Calculated properties

| Compound | Case | Method | Remark | C_Q (e²qQ/h) of ¹⁷O [MHz] | Quadrupolar asymmetry |
|---|---|---|---|---|---|
| amorphous InGaZnO$_4$ cooled from the melt at 270 K/ps | O atom (bonded to 2 In and 2 Zn; 3.07 Å from the defect) at interstitial H (charge -1; as a hydroxyl; nearest metals Zn at 2.2 Å, Zn at 2.3 Å, In at 2.5 Å, In at 2.6 Å and In at 2.7 Å) | DFT (r2SCAN) | such values missed their lab check; a learned potential made the glass; metals trap two of the electrons, and in HSE06 such forms are almost never as stable as charge +1; includes a lasting rearrangement of the glass | -2.08 | 0.73 |